Formula	Symmetry	Case	Theory	Remark	Result
beta-Si3N4	-	Pt substitutional on Si, q = -4, Pt displaced from the lattice site, without electron-phonon scattering, isotropic average	PBEsol (partly with r2SCAN force constants) + T-matrix and Boltzmann transport	the same calculation in r2SCAN missed its lab check on dopants that give free carriers; the defect's scattering is probably a little low; rough, as it's largely extrapolated to long waves; this method makes the pure crystal's conductivity far too high	lattice thermal conductivity at 300 K (1e21 defects/cm³) 11.0 W/(m K)
Ge-I	-	substitutional Se atom, q = +1, 1 unpaired spin, defect density 1e20 cm⁻³, without phonon-carrier scattering	HSE06 (partly with r2SCAN force constants) + T-matrix and Boltzmann transport	the same calculation in r2SCAN missed its lab check on dopants that give free carriers; leaves out scattering by the defect's spin or reorientation; from a small supercell, whose images affect the defect strongly	lattice thermal conductivity at 300 K (free paths limited by boundaries to 20 nm) 7.08 W/(m K); lattice thermal conductivity at 300 K (free paths limited by boundaries to 100 nm) 13.4 W/(m K); lattice thermal conductivity at 300 K (free paths limited by boundaries to 1000 nm) 21.7 W/(m K)
argutite (GeO2)	-	P substitutional on Ge, defect charge +1, concentration 1e20 cm⁻³, carrier-phonon scattering not included	r2SCAN + T-matrix and Boltzmann transport	this method missed its lab check on dopants that give free carriers; the defect's scattering is probably a little low	lattice thermal conductivity at 300 K (perpendicular to c) 39.4 W/(m K); lattice thermal conductivity at 300 K (along c) 62.3 W/(m K)
zinc-blende AlAs	-	Be substitutional on Al, defect charge -1, concentration 1e20 cm⁻³, carrier-phonon scattering not included	PBEsol (partly with r2SCAN force constants) + T-matrix and Boltzmann transport	the same calculation in r2SCAN missed its lab check on dopants that give free carriers; the defect's scattering is probably a little low	lattice thermal conductivity at 300 K (with only the defect's force-constant change) 63.2 W/(m K)
4H-SiC	-	Cu substitutional on C, polytype 4H, quasicubic carbon site, charge-neutral with 3 unpaired electrons, averaged over crystal directions	r2SCAN + T-matrix and Boltzmann transport	this method missed its lab check; leaves out scattering by the defect's spin or reorientation	lattice thermal conductivity at 300 K (1e17 defects/cm³) 424 W/(m K); lattice thermal conductivity at 300 K (1e18 defects/cm³) 397 W/(m K); lattice thermal conductivity at 300 K (1e19 defects/cm³) 316 W/(m K); lattice thermal conductivity at 300 K (1e20 defects/cm³) 172 W/(m K)
hexagonal InN	-	Ge substitutional on In, direction-averaged, q = +1, n_def = 1e20 cm⁻³, carrier-phonon scattering not included	PBEsol (partly with r2SCAN force constants) + T-matrix and Boltzmann transport	the same calculation in r2SCAN missed its lab check on dopants that give free carriers; the defect's scattering is probably a little low; the host's gap nearly or wholly closes in this functional	lattice thermal conductivity at 300 K (free paths limited by boundaries to 20 nm) 9.79 W/(m K); lattice thermal conductivity at 300 K (free paths limited by boundaries to 100 nm) 22.0 W/(m K); lattice thermal conductivity at 300 K (free paths limited by boundaries to 1000 nm) 42.8 W/(m K)
wurtzite GaN	#186	In substitutional on Ga, isotropic average, with 1e20 neutral defects per cm³	r2SCAN + T-matrix and Boltzmann transport	this method missed its lab check	lattice thermal conductivity at 300 K (with only the defect's mass change) 172 W/(m K); lattice thermal conductivity at 300 K (with only the defect's force-constant change) 199 W/(m K)
periclase (MgO)	-	Pt substitutional on Mg, charge q = 0, 2S = 2, n_def = 1×10²⁰ cm⁻³	r2SCAN + T-matrix and Boltzmann transport	this method missed its lab check; leaves out scattering by the defect's spin or reorientation	lattice thermal conductivity at 300 K (with only the defect's mass change) 41.6 W/(m K); lattice thermal conductivity at 300 K (with only the defect's force-constant change) 45.7 W/(m K)
cubic BAs	#216	interstitial F atom, defect charge -1, carrier-phonon scattering not included	HSE06 (partly with r2SCAN force constants) + T-matrix and Boltzmann transport	the same calculation in r2SCAN missed its lab check on dopants that give free carriers	lattice thermal conductivity at 300 K (1e17 defects/cm³) 1610 W/(m K); lattice thermal conductivity at 300 K (1e18 defects/cm³) 1500 W/(m K); lattice thermal conductivity at 300 K (1e19 defects/cm³) 957 W/(m K); lattice thermal conductivity at 300 K (1e20 defects/cm³) 308 W/(m K); lattice thermal conductivity at 300 K (1e21 defects/cm³) 99.1 W/(m K)
zinc-blende GaSb	F-43m	P on Sb's site, neutral, 1e20 defects/cm³	PBEsol (partly with r2SCAN force constants) + T-matrix and Boltzmann transport	the same calculation in r2SCAN missed its lab check; the host's gap nearly or wholly closes in this functional	lattice thermal conductivity at 300 K (free paths limited by boundaries to 20 nm) 3.44 W/(m K); lattice thermal conductivity at 300 K (free paths limited by boundaries to 100 nm) 7.05 W/(m K); lattice thermal conductivity at 300 K (free paths limited by boundaries to 1000 nm) 14.0 W/(m K)
cubic BN	-	P substitutional on B, defect charge +2, concentration 1e20 cm⁻³, carrier-phonon scattering not included	r2SCAN + T-matrix and Boltzmann transport	this method missed its lab check on dopants that give free carriers; the defect's scattering is probably a little low	lattice thermal conductivity at 300 K (free paths limited by boundaries to 20 nm) 57.7 W/(m K); lattice thermal conductivity at 300 K (free paths limited by boundaries to 100 nm) 149 W/(m K); lattice thermal conductivity at 300 K (free paths limited by boundaries to 1000 nm) 303 W/(m K)
ZB InP	-	Zr substitutional on In, defect charge +1, concentration 1e20 cm⁻³, carrier-phonon scattering not included	PBEsol (partly with r2SCAN force constants) + T-matrix and Boltzmann transport	the same calculation in r2SCAN missed its lab check on dopants that give free carriers; the defect's scattering is probably a little low	lattice thermal conductivity at 300 K (with only the defect's force-constant change) 23.6 W/(m K)
ZnInGaO4	#160	W substitutional on Zn, ordered structure, charge state +4, phonon-carrier scattering neglected, defect concentration 1×10²⁰ cm⁻³, directionally averaged	HSE06 (partly with r2SCAN force constants) + T-matrix and Boltzmann transport	the same calculation in r2SCAN missed its lab check on dopants that give free carriers; the real, disordered material conducts heat much less well	lattice thermal conductivity at 300 K (with only the defect's mass change) 19.6 W/(m K)
c-BP	-	C substitutional on B, 1 × 10²⁰ cm⁻³ neutral defects, each with 1 unpaired spin	HSE06 (partly with r2SCAN force constants) + T-matrix and Boltzmann transport	the same calculation in r2SCAN missed its lab check; leaves out scattering by the defect's spin or reorientation; from a small supercell, whose images affect the defect strongly	lattice thermal conductivity at 300 K (free paths limited by boundaries to 20 nm) 34.0 W/(m K); lattice thermal conductivity at 300 K (free paths limited by boundaries to 100 nm) 103 W/(m K); lattice thermal conductivity at 300 K (free paths limited by boundaries to 1000 nm) 261 W/(m K)
beta-Ga2O3	-	interstitial Li atom, direction-averaged, q = +1, n_def = 1e20 cm⁻³, carrier-phonon scattering not included	PBEsol (partly with r2SCAN force constants) + T-matrix and Boltzmann transport	the same calculation in r2SCAN missed its lab check on dopants that give free carriers; the defect's scattering is probably a little low	lattice thermal conductivity at 300 K (free paths limited by boundaries to 20 nm) 5.24 W/(m K); lattice thermal conductivity at 300 K (free paths limited by boundaries to 100 nm) 8.21 W/(m K); lattice thermal conductivity at 300 K (free paths limited by boundaries to 1000 nm) 12.2 W/(m K)
monoclinic ZrO2	P21/c	Sn on Zr's site, neutral, averaged over directions	PBEsol (partly with r2SCAN force constants) + T-matrix and Boltzmann transport	the same calculation in r2SCAN missed its lab check; the host's anharmonic force constants fit less well than usual	lattice thermal conductivity at 300 K (1e17 defects/cm³) 10.7 W/(m K); lattice thermal conductivity at 300 K (1e18 defects/cm³) 10.7 W/(m K); lattice thermal conductivity at 300 K (1e19 defects/cm³) 10.7 W/(m K); lattice thermal conductivity at 300 K (1e20 defects/cm³) 10.1 W/(m K); lattice thermal conductivity at 300 K (1e21 defects/cm³) 7.55 W/(m K)
cubic InAs	#216	Te substitutional on As, defect charge +1, carrier-phonon scattering not included	r2SCAN + T-matrix and Boltzmann transport	this method missed its lab check on dopants that give free carriers; the defect's scattering is probably a little low; the host's gap nearly or wholly closes in this functional	lattice thermal conductivity at 300 K (1e17 defects/cm³) 24.2 W/(m K); lattice thermal conductivity at 300 K (1e18 defects/cm³) 24.0 W/(m K); lattice thermal conductivity at 300 K (1e19 defects/cm³) 22.9 W/(m K); lattice thermal conductivity at 300 K (1e20 defects/cm³) 17.5 W/(m K); lattice thermal conductivity at 300 K (1e21 defects/cm³) 9.29 W/(m K)
C	#227	substitutional Mo atom, charge state 0, 2 unpaired spins	HSE06 (partly with r2SCAN force constants) + T-matrix and Boltzmann transport	the same calculation in r2SCAN missed its lab check; leaves out scattering by the defect's spin or reorientation; from a small supercell, whose images affect the defect strongly	lattice thermal conductivity at 300 K (1e17 defects/cm³) 2580 W/(m K); lattice thermal conductivity at 300 K (1e18 defects/cm³) 2390 W/(m K); lattice thermal conductivity at 300 K (1e19 defects/cm³) 1600 W/(m K); lattice thermal conductivity at 300 K (1e20 defects/cm³) 510 W/(m K)
zinc-blende Ge0.5Si0.5	-	Ni substitutional on Ge, ordered model, charge q = 0, n_def = 1×10²⁰ cm⁻³	r2SCAN + T-matrix and Boltzmann transport	this method missed its lab check; rough, as its electronic state depends on the k-points; the real, disordered material conducts heat much less well	lattice thermal conductivity at 300 K (with only the defect's mass change) 120 W/(m K); lattice thermal conductivity at 300 K (with only the defect's force-constant change) 24.3 W/(m K)
wurtzite ZnO	P63mc	N on O's site, charge -1, no free-carrier scattering, 1e20 defects/cm³, averaged over directions	r2SCAN + T-matrix and Boltzmann transport	this method missed its lab check on dopants that give free carriers	lattice thermal conductivity at 300 K (with only the defect's mass change) 48.1 W/(m K)
diamond cubic Si	-	substitutional C atom, neutral defects at 1e20 cm⁻³	PBEsol (partly with r2SCAN force constants) + T-matrix and Boltzmann transport	the same calculation in r2SCAN missed its lab check	lattice thermal conductivity at 300 K (with only the defect's mass change) 120 W/(m K); lattice thermal conductivity at 300 K (with only the defect's force-constant change) 104 W/(m K)
wurtzite AlN	#186	interstitial Zn atom, neutral defects at 1e20 cm⁻³	r2SCAN + T-matrix and Boltzmann transport	this method missed its lab check	lattice thermal conductivity at 300 K (perpendicular to c) 118 W/(m K); lattice thermal conductivity at 300 K (along c) 106 W/(m K)
zinc-blende GaAs	#216	Se substitutional on As, defect charge +1, carrier-phonon scattering not included	r2SCAN + T-matrix and Boltzmann transport	this method missed its lab check on dopants that give free carriers; the defect's scattering is probably a little low	lattice thermal conductivity at 300 K (1e17 defects/cm³) 42.6 W/(m K); lattice thermal conductivity at 300 K (1e18 defects/cm³) 42.5 W/(m K); lattice thermal conductivity at 300 K (1e19 defects/cm³) 42.0 W/(m K); lattice thermal conductivity at 300 K (1e20 defects/cm³) 38.3 W/(m K); lattice thermal conductivity at 300 K (1e21 defects/cm³) 24.4 W/(m K)
monoclinic HfO2	P21/c	Mo on Hf's site, charge +2, no free-carrier scattering, 1e20 defects/cm³, averaged over directions	HSE06 (partly with r2SCAN force constants) + T-matrix and Boltzmann transport	the same calculation in r2SCAN missed its lab check on dopants that give free carriers; the defect's scattering is probably a little low; the host's anharmonic force constants fit less well than usual	lattice thermal conductivity at 300 K (with only the defect's force-constant change) 11.5 W/(m K)
α-Al2O3	R-3c	C on O's site, charge +4, C relaxed off the site, like an interstitial beside a vacancy, no free-carrier scattering, 1e20 defects/cm³, averaged over directions	HSE06 (partly with r2SCAN force constants) + T-matrix and Boltzmann transport	the same calculation in r2SCAN missed its lab check on dopants that give free carriers	lattice thermal conductivity at 300 K (with only the defect's mass change) 37.2 W/(m K)
cubic In2O3	-	As substitutional on O, charge state +1, off-center As, free-carrier scattering neglected, defect concentration 1×10²⁰ cm⁻³	HSE06 (partly with r2SCAN force constants) + T-matrix and Boltzmann transport	the same calculation in r2SCAN missed its lab check on dopants that give free carriers	lattice thermal conductivity at 300 K (with only the defect's mass change) 12.5 W/(m K)
zinc-blende AlP	-	Cl substitutional on P, defect charge +2, concentration 1e20 cm⁻³, carrier-phonon scattering not included	HSE06 (partly with r2SCAN force constants) + T-matrix and Boltzmann transport	the same calculation in r2SCAN missed its lab check on dopants that give free carriers; the defect's scattering is probably a little low	lattice thermal conductivity at 300 K (free paths limited by boundaries to 20 nm) 11.5 W/(m K); lattice thermal conductivity at 300 K (free paths limited by boundaries to 100 nm) 23.3 W/(m K); lattice thermal conductivity at 300 K (free paths limited by boundaries to 1000 nm) 36.1 W/(m K)
zinc-blende GaP	#216	Zn substitutional on Ga, defect charge -1, concentration 1e20 cm⁻³, carrier-phonon scattering not included	r2SCAN + T-matrix and Boltzmann transport	this method missed its lab check on dopants that give free carriers; the defect's scattering is probably a little low	lattice thermal conductivity at 300 K (with only the defect's force-constant change) 89.0 W/(m K)